r2SCAN+U predicts that FrMo(SO<sub>4</sub>)<sub>2</sub> (space group No. 147) has a ⟨q<sub>Bader</sub>⟩(Fr) of 0.95 e, a ⟨q<sub>Bader</sub>⟩(Mo) of 2.15 e, a ⟨q<sub>Bader</sub>⟩(S) of 4.10 e and a ⟨q<sub>Bader</sub>⟩(O) of -1.41 e.

r2SCAN+rVV10 gives C<sub>12</sub>H<sub>26</sub>N<sub>6</sub>O<sub>8</sub> (space group No. 2) a ⟨q<sub>Bader</sub>⟩(C) of 0.87 e, a ⟨q<sub>Bader</sub>⟩(H) of 0.30 e, a ⟨q<sub>Bader</sub>⟩(O) of -1.27 e and a ⟨q<sub>Bader</sub>⟩(N) of -1.33 e.

r²SCAN predicts that the strontium cobalt arsenide SrCo<sub>2</sub>As<sub>2</sub> (space group No. 139) has a ⟨q<sub>Bader</sub>⟩(Sr) of 1.42 e, a ⟨q<sub>Bader</sub>⟩(Co) of 0.10 e and a ⟨q<sub>Bader</sub>⟩(As) of -0.81 e.

r2SCAN+U predicts that the barium titanium niobium oxide Ba<sub>2</sub>TiNbO<sub>6</sub> (space group No. 225) has a ⟨q<sub>Bader</sub>⟩(Ba) of 1.57 e, a ⟨q<sub>Bader</sub>⟩(Ti) of 2.23 e, a ⟨q<sub>Bader</sub>⟩(Nb) of 2.64 e and a ⟨q<sub>Bader</sub>⟩(O) of -1.33 e.

r2SCAN+rVV10 predicts that the titanium tin sulfide Ti<sub>3</sub>Sn<sub>5</sub>S<sub>12</sub> (space group No. 6) has a ⟨q<sub>Bader</sub>⟩(Ti) of 1.87 e, a ⟨q<sub>Bader</sub>⟩(Sn) of 1.23 e and a ⟨q<sub>Bader</sub>⟩(S) of -0.98 e.

r²SCAN gives SrNiIrZn (space group R3m) a ⟨q<sub>Bader</sub>⟩(Sr) of 1.40 e, a ⟨q<sub>Bader</sub>⟩(Ni) of -0.24 e, a ⟨q<sub>Bader</sub>⟩(Ir) of -1.21 e and a ⟨q<sub>Bader</sub>⟩(Zn) of 0.06 e.

r2SCAN+rVV10 predicts that the tantalum platinum telluride Ta<sub>2</sub>PtTe<sub>6</sub> (space group No. 12) has a ⟨q<sub>Bader</sub>⟩(Pt) of -0.44 e, a ⟨q<sub>Bader</sub>⟩(Ta) of 1.37 e and a ⟨q<sub>Bader</sub>⟩(Te) of -0.38 e.

r²SCAN predicts that intermetallic Mg<sub>3</sub>Cu<sub>4</sub>Zn<sub>2</sub> (space group No. 12) has a ⟨q<sub>Bader</sub>⟩(Mg) of 1.55 e, a ⟨q<sub>Bader</sub>⟩(Cu) of -0.86 e and a ⟨q<sub>Bader</sub>⟩(Zn) of -0.61 e.